Computed values

Q: What does PBEsol ΔSCF on r2SCAN+rVV10 geometries give for a C atom (in C5H5Ni; bonded to H and 2 C; one of 3 alike) of the adsorbed product of the step N-H* + NiCp2 → N-Ni(C5H5)* + CpH on (0001) face of beta-Si3N4 bearing 6.0 NH2 and 6.0 NH species per square nanometre (0.67 nm⁻² coverage) (remark: its lab check passed, but had no case like this; the product may have lower forms)?
A: The C 1s binding energy (referenced to the vacuum level of the adsorbate-free surface, calibrated to one measured line) is 287.18 eV.

Task: estimate the rev-vdW-DF2 result for the band of the Mo-O stretch of O bonded to Mo (the higher in wavenumber of 2 such; one mode per cell) at the reacting site after the step O-H* + O-MoO2Cl* → (O)2MoO2* + HCl (earlier: MoO2Cl2 binds at O-H and loses Cl as HCl) on a-InGaZnO4 surface at a coverage of 6.9 OH/nm² (1.2 nm² supercell) (remark: not checked against measurements; one small patch, and a learned potential made the glass; the product may have lower forms).
Answer: IR intensity per cell with the field normal to the surface 66 km/mol

Q: What does r2SCAN+rVV10 give for the band of the Ta-O stretch of OH bonded to Ta (the lower in wavenumber of 2 such; one mode per cell) at the reacting site before the step Ta-O-H* + HfCl4 → Ta-O-HfCl3* + HCl (earlier: TaCl5 binds at O-H and loses Cl as HCl, then H2O replaces the grafted group's Cl with OH, releasing HCl (four times)) on (101)-oriented alpha-cristobalite SiO2 with 4.9 Q3 Si-OH surface sites per nm² (1.6 nm² supercell) (remark: not checked against measurements)?
A: The IR intensity per cell with the field normal to the surface is 20 km/mol.

Q: What does harmonic transition-state theory on RPBE//rev-vdW-DF2 give for the step in which adsorbed CH3CH and adsorbed O react to give adsorbed CH3C and adsorbed OH on Rh(100)?
A: The log10 of the forward rate constant in site⁻¹ s⁻¹ at 200 °C and unit coverages is 7.0, the log10 of the forward rate constant in site⁻¹ s⁻¹ at 300 °C and unit coverages is 7.9, the log10 of the forward rate constant in site⁻¹ s⁻¹ at 400 °C and unit coverages is 8.6 and the log10(k_rev/s⁻¹) at 300 °C, per site at unit coverages is 0.3.

Q: What does optB88-vdW//rev-vdW-DF2 give for RuO4* → RuO3* + O* on Al/Ru-terminated RuAl(110) (remark: the same calculation in rev-vdW-DF2 missed its lab check; it probably has a faster way to split; further bonds break past the saddle)?
A: The reaction barrier measured from the adsorbed reactant is 0.30 eV and the apparent activation energy relative to the gas-phase reactant is -6.35 eV.

Task: estimate the RPBE//rev-vdW-DF2 result for cyclo[CH(O)CHCHCHCH]* + O* → cyclo[CCHCH(O)CHCH]* + OH* on Ir(100) (remark: the barrier may be too low, as DFT didn't follow the whole path).
Answer: E_TS − E_IS, with the reactants adsorbed separately as the initial state 1.20 eV

Task: estimate the result of a collision-limit estimate on CCSD(T)//PBE0-D3(BJ) for the gas-phase reaction RhCp(CO)(NCMe) → RhCp(CO) + MeCN (NCMe: acetonitrile) (remark: not checked against measurements; a ground state's spin is unsure).
Answer: log10 of the upper limit to the high-pressure-limit rate constant (s⁻¹) at 200 °C 2.8

Q: What does DFT (r2SCAN) give for a Ga atom (neighbours O at 1.80, 1.82, 1.86 and 1.88 Å; nearest metal Zn at 2.72 Å; 4.77 Å from the defect) at an O vacancy holding one H (charge 0; as H on metal; the missing O was bonded to 2 Ga and 2 Zn; nearest metals Ga at 1.8 Å, Ga at 2.0 Å, Zn at 2.1 Å, Zn at 2.7 Å and Zn at 2.8 Å) in amorphous Ga-Zn-O with Ga:Zn = 2:1 (remark: not checked against measurements; a learned potential made the glass; this method's Ga and In couplings were 30 to 70% too small in two measured radicals; the isotropic part lacks core polarization; this form is never the stable one in HSE06)?
A: The isotropic hyperfine coupling a_iso of gallium-69 is 64.0 MHz, the principal ⁶⁹Ga hyperfine coupling constant of smallest magnitude is 62.1 MHz, the principal value of A(⁶⁹Ga) with the second-largest magnitude is 62.6 MHz and the principal ⁶⁹Ga HFCC (largest in magnitude) is 67.3 MHz.

Q: What does r2SCAN+rVV10 give for hydroxylated bixbyite Y2O3(111) (3.1 bridging OH per nm²) with adsorbed ClF3 (molecular adsorbate, areal density 0.52 nm⁻²) (remark: at best metastable, as a reacted form is lower in r2SCAN+rVV10)?
A: The deformation energy of the substrate is 0.81 eV, the deformation energy of the adsorbate is 0.95 eV, the interaction energy between the distorted adsorbate and distorted surface is -4.21 eV, the nonlocal dispersion component of E_ads is -0.23 eV, the change in zero-point energy upon adsorption is 0.01 eV and the highest harmonic ν̃ of the adsorbate is 554 cm⁻¹.

Q: What does r2SCAN+rVV10 give for Lu-substituted m-phase HfO2 (P21/c) with a Lu cation fraction of 6.25% and a compensating O-vacancy fraction of 1.56% (lattice-matched to the polar phase's (111) plane under -2% biaxial strain, own minimum-energy orientation, cation disorder from a single Hf30Lu2O63 SQS) (remark: the monoclinic phase is strongly distorted)?
A: The calculated density is 10.161 g/cm3 and the effective IR-active phonon frequency is 301 cm⁻¹.

Task: estimate the PBEsol ΔSCF on r2SCAN+rVV10 geometries result for a surface Zr atom (bonded to 6 O, and to Cl of the adsorbate; 1.6 Å below the adsorbate-free surface's top heavy atom) beside reacted SOCl2 (split into OS (on O and Zr), HCl (with H from the slab, on Zr) and Cl (on Zr)) on surface-hydroxylated m-ZrO2(-111) (4.5 OH_br/nm²) (0.75 nm⁻² coverage) (remark: its lab check passed, but had no case like this; its calibration, in a metal, may not carry over; other products may be lower; less sure for a transition metal in a compound).
Answer: Zr 3d5/2 binding energy (referenced to the vacuum level of the adsorbate-free surface, calibrated to one measured line) 185.57 eV

Task: estimate the DFT (r2SCAN) result for Ga vacancy near the interface of coherently strained Al0.5Ga0.5N on GaN(0001) (1.6 Å into Al0.5Ga0.5N from interface 1, Ga-face (0001) GaN against Al0.5Ga0.5N, site bonded to 4 N) (remark: one site in one model; the defect moves or rebonds away from this site; a broken-symmetry spin state; the same calculation in HSE06 missed its lab check).
Answer: disproportionation energy U_eff for 2 D^q → D^(q+1) + D^(q−1), q = +2 -0.70 eV and disproportionation energy U_eff for 2 D^q → D^(q+1) + D^(q−1), q = +1 0.34 eV

Task: estimate the hybrid DFT (HSE06) result for vanadium incorporated on the hafnium sublattice in monoclinic hafnium dioxide in P21/c (charge +2, spin 1/2, about C1 symmetry, nucleus: O with 1 V at 1.73 Å and 2 Hf at 2.25 to 2.44 Å, 2.58 Å from the atom with the most spin) (remark: a lower, rearranged state exists).
Answer: p-projected spin magnetization within the atom's PAW sphere 0.025 electrons

Q: What does G0W0@ωB97X-D3(BJ)//ωB97X-D3(BJ) give for gaseous NbF5(SMe2) (name: (dimethyl sulfide)pentafluoroniobium) (remark: not checked against measurements)?
A: The ionisation energy of occupied level 1, counted from the highest, degenerate levels grouped is 10.7 eV, the ionisation energy of occupied level 2, counted from the highest, degenerate levels grouped is 12.7 eV, the ionisation energy of occupied level 3, counted from the highest, degenerate levels grouped is 13.9 eV, the ionisation energy of occupied level 4, counted from the highest, degenerate levels grouped is 14.0 eV, the ionisation energy of occupied level 5, counted from the highest, degenerate levels grouped is 14.6 eV and the ionisation energy of occupied level 6, counted from the highest, degenerate levels grouped is 15.1 eV.

Task: estimate the LAK ΔSCF on r2SCAN geometries result for an In atom (with a share of the trapped electrons; neighbours O at 2.17, 2.28, 2.36, 2.36 and 2.37 Å; nearest metal In at 2.85 Å; 2.47 Å from the defect) at interstitial H (charge -1; as a hydroxyl; nearest metals Zn at 2.3 Å, In at 2.5 Å, Zn at 2.5 Å, In at 2.7 Å and In at 3.0 Å) in amorphous indium gallium zinc oxide with an atomic ratio of In:Ga:Zn = 3:1:1 (remark: not checked against measurements; a learned potential made the glass; metals trap two of the electrons, and in HSE06 such forms are almost never as stable as charge +1; without the cell's charged background, about 0.2 eV higher per unit of positive charge).
Answer: E_B(In 3d) − ⟨E_B(In 3d, defect-free film)⟩ 0.06 eV

Q: What does HSE06+D3(BJ) give for a W vacancy near the interface of amorphous HfO2 on monolayer WS2 (3.1 Å deep in single-layer WS2 (interface 2), S-coordinated site, CN = 6) (remark: one site in one model; the carrier is trapped on other atoms nearby; this method missed its lab check)?
A: The isotropic HFCC (183W) of the atom with the largest spin population, charge state -1 is -13.3 MHz.

Task: estimate the binary-encounter-Bethe (BEB) theory on G0W0 levels//ωB97X-D3(BJ) result for gaseous TaFCl3 (name: trichlorofluorotantalum) (remark: not checked against measurements).
Answer: electron-impact TICS at 8 eV 0.0153 Å², electron-impact TICS at 10 eV 0.213 Å², electron-impact TICS at 12 eV 0.397 Å², electron-impact TICS at 15 eV 1.97 Å², electron-impact TICS at 20 eV 5.70 Å² and electron-impact TICS at 30 eV 10.7 Å²

Q: What does DFT (r2SCAN) give for an In atom (bonded to 6 O; to 5 O without the defect; 2.84 Å from the defect) at two interstitial H from a split H2 (charge 0; as one H on metal and a hydroxyl; the metals nearest to either H are In at 1.8 Å, Ga at 2.6 Å, In at 2.7 Å, In at 2.7 Å and In at 2.8 Å) in amorphous In-Ga-O with In:Ga = 2:1 (remark: such values missed their lab check, which had only other elements; a learned potential made the glass; the sign means little, as η is near 1)?
A: The indium-115 quadrupolar coupling C_Q is 138 MHz and the electric field gradient asymmetry parameter is 0.92.

Task: estimate the DFT (r2SCAN) result for a pair made of magnesium incorporated on the gallium sublattice and oxygen incorporated on the phosphorus sublattice (Mg_Ga–O_P) in GaP (gallium(III) phosphide) (lowest-energy structure taken separately for each charge) (remark: not checked against measurements).
Answer: relaxation volume in charge state 0 -12.8 Å^3, rate of change of formation energy with (001) in-plane biaxial tensile strain at charge 0 80 meV/%, strain derivative of the defect formation energy for uniaxial stress along [110] (tensile strain positive), charge state 0, minimum over defect orientations 34 meV/% and strain derivative of the defect formation energy for uniaxial stress along [110] (tensile strain positive), charge state 0, maximum over defect orientations 45 meV/%

Q: What does ωB97X-D3(BJ) give for the gas-phase protonolysis TS for GeCl2(OCH3)2 + CH3OH → GeCl(OCH3)3 + HCl (along the singlet reaction coordinate)?
A: The absolute value of the imaginary frequency is 190 cm⁻¹ and the Σq_Hirshfeld (atoms of reactant 1) is -0.19 e.

Task: estimate the transition-state theory on r2SCAN+rVV10 result for the reaction Te(C2H5)2(g) → TeC2H5* + C2H5* (dissociative adsorption; TeC2H5 goes to the Sb atom and C2H5 to the Ga atom) at two bonded surface atoms (bare Ga and bare Sb) on bare GaSb(110) surface (surface cell area 1.58 nm²) (remark: this method missed its lab check on barriers).
Answer: log10 of the rate constant in s⁻¹ from the adsorbed state at 400 °C 1.5, log10 of the rate constant in s⁻¹ from the adsorbed state at 550 °C 3.7 and log10 of the rate constant in s⁻¹ from the adsorbed state at 700 °C 5.2

Task: estimate the PBEsol at r2SCAN's lattice result for a nitrogen antisite on the aluminum site (N_Al) in AlN (aluminium nitride) (charge +3, Cs symmetry, local vibrational mode: the highest of 2, mainly a stretch of N-N).
Answer: wave number within the harmonic approximation 1090 cm⁻¹

Task: estimate the HSE06 ΔSCF on r2SCAN+rVV10 geometries result for a surface O atom (bonded to O and 5 La; 3.4 Å below the adsorbate-free surface's top heavy atom) beside reacted Cl2 (split into 2 × Cl (on La)) on hydroxylated h-La2O3(0001) with 10.0 OH nm⁻² (0.83 nm⁻² coverage) (remark: its lab check passed, but had no case like this; one of several forms of this termination; the surface is metastable, as it has a lower form; other products may be lower; a little less sure, as it converged slowly).
Answer: O 1s binding energy (referenced to the vacuum level of the adsorbate-free surface, calibrated to one measured line) 534.95 eV

Task: estimate the r2SCAN with HSE06 band edges result for interstitial W in luzonite Ga3AlAs4 in P-43m (an ordered alloy) (remark: a lower state may be missing; a further charge may be stable).
Answer: maximum stable charge state, q_max 2 e and lowest stable charge state q 0.00 e

Q: What does hybrid DFT (HSE06) give for molybdenum incorporated on the aluminum sublattice (Mo_Al) in α-aluminium oxide (spin-polarized, total moment 2 μB at charge state -1 and 1 μB at charge state -2)?
A: The transition level ε(2−/−) measured from the VBM is 7.81 eV and the transition level ε(2−/−) measured down from the CBM is 0.30 eV.

Task: estimate the DFT (r2SCAN) result for an O atom (bonded to 3 In and 1 Zn at 1.99 to 2.24 Å) in amorphous In-Zn oxide (In:Zn = 1:1) (defect-free, quenched sample 5) (remark: such values missed their lab check; a learned potential made the glass).
Answer: ¹⁷O quadrupole coupling C_Q (eQV_zz/h) 3.89 MHz and electric field gradient asymmetry parameter 0.82

Q: What does DFT (r2SCAN) give for BeO in P63mc (wurtzite structure, in shear on (10-10) along [-12-10], other stresses relaxed)?
A: The relative change in shear-plane spacing at 21% shear strain is 3.3 %, the relative change in shear-plane spacing at 24.5% shear strain is 4.1 %, the relative change in shear-plane spacing at 28% shear strain is 4.9 %, the relative change in shear-plane spacing at 31.5% shear strain is 5.6 % and the relative change in shear-plane spacing at 35% shear strain is 6.2 %.

Task: estimate the DFT (r2SCAN) result for a Zn atom (bonded to 4 O; 3.50 Å from the defect) at an O vacancy holding one H (charge -1; as H on metal; the missing O was bonded to 1 In and 2 Ga; nearest metals In at 1.8 Å, Ga at 1.8 Å, Ga at 2.4 Å, Ga at 3.2 Å and Ga at 3.3 Å) in amorphous In-Ga-Zn oxide (In:Ga:Zn = 1:4:1) (remark: not checked against measurements; a learned potential made the glass; metals trap two of the electrons, and in HSE06 such forms are almost never as stable as charge +1; without the cell's charged background, about 0.2 eV higher per unit of positive charge; with the core hole its sign may differ).
Answer: initial-state Zn 1s core-level binding energy shift relative to the Zn average in the defect-free film 0.09 eV and initial-state Zn 1s core-level shift (CLS) from the same atom's binding energy in the pristine structure -0.09 eV

Task: estimate the optB88-vdW//rev-vdW-DF2 result for the surface reaction SiH3Cl* → SiH3* + Cl* on silicon-terminated TaSi2(10-12) precovered with 7.9 CH3/nm² (1.53 nm² surface supercell) (remark: the same calculation in rev-vdW-DF2 missed its lab check on clean surfaces' barriers; the surface itself rearranges; the layer has a lower arrangement that the search missed; the barrier may be far too high, as the path may not begin at the reactant's lowest pose; the saddle has no imaginary mode on a rigid slab; further bonds break past the saddle).
Answer: activation energy of the reverse reaction from the separately adsorbed products 1.80 eV

Task: estimate the LAK on r2SCAN geometries result for a Zn atom (bonded to 4 O; 3.60 Å from the defect) at interstitial H (charge -1; as a hydroxyl; nearest metals Zn at 2.4 Å, Ga at 2.5 Å, Ga at 2.6 Å, Zn at 2.6 Å and Ga at 2.9 Å) in amorphous Ga-Zn oxide (Ga:Zn = 1:1) (remark: such values missed their lab check; a learned potential made the glass; metals trap two of the electrons).
Answer: C_Q (e²qQ/h) of ⁶⁷Zn -16.4 MHz

Task: estimate the HSE06 on r2SCAN geometries result for a Zn atom (bonded to 4 O; 3.94 Å from the defect) at interstitial H (charge +1; as a hydroxyl; nearest metals Zn at 2.4 Å, Zn at 2.4 Å, Zn at 2.6 Å, Ga at 2.8 Å and Zn at 2.8 Å) in amorphous indium gallium zinc oxide with an atomic ratio of In:Ga:Zn = 1:3:6 (remark: such values missed their lab check; a learned potential made the glass; includes a lasting rearrangement of the glass).
Answer: C_Q (e²qQ/h) of ⁶⁷Zn -20.2 MHz

Task: estimate the RPBE//rev-vdW-DF2 result for the reaction Pt(MeCp)(CH3)3* + H* → Pt(MeCp)(CH3)2* + CH4* on Pt(111) (remark: this method puts whole depositions too far uphill; an adsorbate's ring lies on the surface, and has nearly left its metal).
Answer: reaction energy with each species adsorbed separately -1.51 eV